DFT results

| Compound | Case | Theory | Remark | lg of the uptake rate on TiSi2(001) relative to that on SiO2, at 250 °C |
|---|---|---|---|---|
| clean C54 TiSi2(001) versus amorphous SiO2 with 4.1 OH groups per nm² | initial uptake of MoCl5 after the inhibitor bis(dimethylamino)dimethylsilane (100 Pa; a layer with a one-molecule gap in each cell wherever it stays), partial pressure of the precursor: 10 Pa | transition-state theory on rev-vdW-DF2//r2SCAN+rVV10 (no better than guessing on published processes) | this method missed its lab check on sticking probabilities; first steps on ideal surfaces, not a film's selectivity; one patch of a glass that a learned potential made; the slab has a lower form; this approach missed its lab check on selectivity | 6.9 |